Computed values

Zr6AgSb2 (P-62m) was studied in r²SCAN, where its D(E$_{F}$) equals 0.75 per eV per atom.
Within r²SCAN, tetragonal Y$_{2}$Cu$_{4}$InGe$_{3}$ (yttrium copper indium germanide) (P$\bar{4}$m2) is found to have a minimum Cu–Ge interatomic distance of 2.34 Å, a minimum Cu–In interatomic distance of 2.57 Å and a minimum Y–Ge interatomic distance of 3.07 Å.
monoclinic Ag$_{3}$O$_{4}$ (silver(II,III) oxide) (P2$_{1}$/c) was studied in r²SCAN, where its spontaneous magnetization equals 0.081 T and its spin polarisation at the Fermi level equals 19 %.
RuCoMg2Ge2 (Ibam) was studied in r²SCAN, where its shear modulus G equals 52.6 GPa, its E-modulus equals 134 GPa, its Poisson ratio equals 0.28, its mass per unit volume equals 5.98 g/cm³, its hydrostatic bulk modulus equals 100 GPa and its universal anisotropic index equals 0.35.
orthorhombic Sr$_{3}$Au$_{4}$Ge$_{4}$ (strontium gold germanide) (Immm) was studied in r²SCAN, where its Re ε$_{r}$ at 633 nm wavelength equals 0.71 and its absorptive part ε$_{2}$ of the complex permittivity for 633 nm light equals 10.
monoclinic SrLaAlS$_{4}$ (strontium lanthanum aluminum sulfide) (P2$_{1}$/m) was studied in r2SCAN shifted to the HSE06 gap, where its refractive index along the b axis at 589 nm equals 2.34, its index of refraction at 589 nm for light polarized 44° from the c-axis equals 2.36 and its real part of the refractive index at 589 nm with the electric field 27° off the a axis equals 2.38.
Within r²SCAN, rhombohedral PuZrAs$_{2}$ (plutonium zirconium arsenide) (R$\bar{3}$m) is found to have an average Bader volume per Pu atom of 21.2 Å^3, an average Bader volume per Zr atom of 14.8 Å^3 and an average Bader volume per As atom of 27.3 Å^3.
Within r2SCAN+U, Cr2MnSrO8 (P-3m1) is found to have a basal-plane hole effective mass of 4.8 m0 and an effective hole mass along the crystallographic c axis of 31 m0.